crystal & symmetry & method & density [g/cm³] & cohesive energy [eV/atom] & states at Fermi level [per eV per atom] \\
\hline
LiLaPtSn & P63mc & PBE & 8.49 & 4.43 & 0.54 \\